DFT results

Hf6IrGa2 (I4/mcm, #140); r2SCAN; energy of formation -0.5 eV per atom
CdZnBe2S4 (Pc); r2SCAN+rVV10; energy of formation -1.0 eV per atom
AgHg3 (Cmcm, #63); r2SCAN; energy of formation 0.1 eV per atom
ZrNb2C2 (Fddd, #70); r2SCAN; energy of formation -0.7 eV per atom
Ca3Ag3Zn8 (Immm, #71); r2SCAN; energy of formation -0.3 eV per atom
CsIn4As3S2 (P-4m2, #115); r2SCAN+rVV10; energy of formation -0.7 eV per atom
Pb2CdS2F2 (P42/nmc, #137); r2SCAN; energy of formation -1.5 eV per atom
rhodium (Rh) (Amm2, #38); r2SCAN; energy of formation 0.2 eV per atom
Hf3B3Sb2 (P-3m1, #164); r2SCAN; energy of formation -0.7 eV per atom
Cs2Rb2NaSnWO3F9 (R3m, #160); r2SCAN; energy of formation -2.9 eV per atom
NbMo2O8 (P21/m, #11); r2SCAN+rVV10; energy of formation -2.4 eV per atom
Al2WO6 (P321, #150); r2SCAN+U; energy of formation -2.8 eV per atom
Ti2Ni7 (P-31m); r2SCAN; energy of formation -0.4 eV per atom
Y2O2Te (I4/mmm); r2SCAN; energy of formation -3.3 eV per atom
Rb2CaCdF6 (I4/m, #87); r2SCAN; energy of formation -3.2 eV per atom
Bi6CuZr6S19Cl5 (Pmn21, #31); r2SCAN+rVV10; energy of formation -1.2 eV per atom
MnGa15As15Se (Cm, #8); r2SCAN; energy of formation -0.4 eV per atom
Sc2TiTa2S (P4/nmm); PBEsol; energy of formation -0.6 eV per atom
Ba3Pb2O7 (P42/mnm, #136); r2SCAN; energy of formation -2.1 eV per atom
AcCoSi3 (I4mm, #107); r2SCAN; energy of formation -0.5 eV per atom
MoO(SO4) (P4/n, #85); r2SCAN; energy of formation -1.6 eV per atom
Y9Co8Ga7 (Pm, #6); r2SCAN; energy of formation -0.4 eV per atom
ScMo3 (P3m1, #156); r2SCAN; energy of formation 0.1 eV per atom
bismuth oxide (Bi2O3) (Pa-3, #205), no spin; r2SCAN; energy of formation -1.3 eV per atom [measured: Bi2O3 (P21/c): formation enthalpy = -573.9 kJ/mol]
LiAlSi2N4 (Pbca, #61); r2SCAN; energy of formation -1.3 eV per atom
NiTi11O24 (Cmmm); r2SCAN+U; energy of formation -3.1 eV per atom
Al39HfN40 (Cm, #8); r2SCAN; energy of formation -1.6 eV per atom
Cs3(H2S)3(SeH)2Br (Cm, #8); HSE06; energy of formation -0.6 eV per atom
Tl2Co5O10 (P-1, #2); r2SCAN; energy of formation -1.2 eV per atom
Hg2Zn2TeSe3 (C2, #5); r2SCAN+rVV10; energy of formation -0.5 eV per atom
Ni2GaSi2 (I4/mmm, #139); r2SCAN; energy of formation -0.1 eV per atom
CoIrAl2 (Fm-3m); r2SCAN; energy of formation -0.8 eV per atom